Simulation summary

When conversion of the ring species cyclo[C(CHCH)CHCHCHCHCH]* to cyclo[C(CHC)CHCHCHCHCH]* with release of H* onto Ru(10-11) is calculated with r2SCAN+rVV10//rev-vdW-DF2 (remark: the same calculation in rev-vdW-DF2 missed its lab check), the activation energy from the adsorbed reactant is 0.37 eV.

When conversion of the ring species cyclo[CH(O)CHCHCHCH]* to cyclo[CCHCH(O)CHCH]* with release of H* onto Mo(321) is calculated with RPBE//rev-vdW-DF2, the activation energy from the adsorbed reactant is 1.02 eV.